Computed values

Formula & Space group & System & Functional & Remark & Magnetic moment [μB/atom] \\
\hline
TaNbV2O6 & R3 & - & PBEsol & - & 0.37 \\
MnIr$_{3}$O$_{8}$ & R-3m & uniaxial strain ∥ [11-20]: -1% & LDA & - & 0.21 \\
Fe$_{5}$Pt$_{4}$Ni & P4/mmm & - & PBEsol+SOC & - & 1.62 \\
Na$_{2}$Li$_{2}$RhO$_{4}$ & C2/m & - & PBEsol & - & 0.11 \\
C$_{12}$H$_{24}$MnN$_{6}$O$_{2}$S$_{4}$ & P2$_{1}$/c & - & r²SCAN+D3(BJ) & - & 0.10 \\
CrHfF$_{6}$ & I4/mmm & - & LDA & - & 0.50 \\
CoNi$_{2}$Pd$_{2}$Cu$_{3}$ & P4mm & - & PBEsol & - & 0.40 \\
TiFe4Zn & F-43m & +0.8% biaxial strain in the (110) plane & mBEEF & doubtful & 1.07 \\
Fe$_{4}$Ir & I4/m & -1.2% (100) biaxial strain & PBEsol & - & 2.01 \\
FeCo$_{3}$Pd & P-1 & P-1-ordered, unlike-pair fraction 75% & PBEsol & - & 1.59 \\
LaMn$_{2}$Si$_{2}$N & Cmmm & uniaxial strain ∥ [100]: -1% & TM & - & 0.00 \\
VFeCoAg & Pmmm & - & WC & doubtful & 0.23 \\
Rh3Ni & P63/mmc & at 8 GPa & PBEsol+SOC & - & 0.56 \\
Fe6ZrGe4 & R-3m & spins 120° order & LDA & - & 0.00 \\
Y$_{2}$CoIr$_{2}$Pd & C2/m & - & PBEsol & not the ground state & 0.22 \\
Pd$_{6}$NiAg & P4/mmm & uniaxial strain ∥ [001]: +1% & PBEsol & doubtful & 0.16 \\
K2PbMnV2O8 & P-3m1 & - & r2SCAN & - & 0.36 \\
Zr$_{2}$TiVS$_{8}$ & P-3m1 & at 2 GPa & r²SCAN+D3(BJ) & - & 0.08 \\
CeAg3Bi2 & P-3m1, no. 164 & - & r2SCAN & - & 0.17 \\
cubic perovskite PbVO$_{3}$ & - & - & LDA (VWN) & - & 0.07 \\
FeNi$_{6}$ & R-3m & - & r2SCAN & - & 1.02 \\
W$_{2}$CoPtNi$_{2}$ & P4mm & - & LDA & - & 0.13 \\
RuIr$_{4}$Ni$_{5}$ & P3m1 & - & HSE06 & - & 0.53 \\
Co4PtCu & Pmm2 & - & HSE06 & - & 1.47 \\